## Tl3Bi2Cl9 (P321)
DFT-HSE06 results
calculated direct gap E_g^dir: 4.09 eV
calculated energy gap including spin-orbit interaction: 2.77 eV
calculated smallest same-k valence-to-conduction gap with SOC: 2.99 eV